First-principles data

Q: What does transition-state theory on ωB97M-V//r²SCAN+rVV10 give for the reaction [C8H17S]* + Hf(NMe2)4 → NMe2* + [C8H17S]Hf(NMe2)3 (Hf(NMe2)4 = tetrakis(dimethylamido)hafnium) at a full inhibitor layer of 1-octanethiol (bound by OctSH + OH* → C8H17S* + H2O; 4.2 per nm²) on a-HfO$_2$ slab with 6.7 surface OH per nm² (1.19 nm² slab cell, gas phase at 10 Pa) (remark: not checked against measurements; a higher saddle may lie on the way; from a constrained structure, not a true saddle; one patch of a glass that a learned potential made; the separated products may be too high; with estimated vibrations)?
A: The log10 of the site-normalized net reaction rate in s⁻¹ at 150 °C, with competing channels neglected is -30.0, the log10 of the site-normalized net reaction rate in s⁻¹ at 250 °C, with competing channels neglected is -25.7 and the log10 of the site-normalized net reaction rate in s⁻¹ at 350 °C, with competing channels neglected is -22.8.